Compound  Symmetry  Functional  Result
NaAgCoBr4  I-4  r²SCAN+U+rVV10  electrons per atom (filled shells, Ag 4d) 9.9; band centre from the valence band top (filled shells, Ag 4d) -1.93 eV; electrons per atom (filled shells, Co 3d) 7.3; band centre from the valence band top (filled shells, Co 3d) -3.81 eV; electrons per atom (filled shells, Br 4p) 5.6; band centre from the valence band top (filled shells, Br 4p) -2.22 eV
KTl₂NpBr₆  P2₁/c  r²SCAN+rVV10  sizes of spin moments (with spin-orbit coupling, Np) 3.62 μB; net spin moment (with spin-orbit coupling) 3.88 μB per formula unit